With Stillinger-Weber (force field), we obtain for ordered Cd₀.₆Zn₀.₄S₀.₄Te₀.₆ in #44 a Hill-averaged shear modulus G_H of 19.76 GPa, an E_Hill of 52.73 GPa, a ν (Hill average) of 0.334, a longitudinal acoustic velocity (polycrystalline average) of 3.800 km/s, a shear sound speed (polycrystalline) of 1.896 km/s and a Debye temperature from elastic wave velocities of 209.4 K.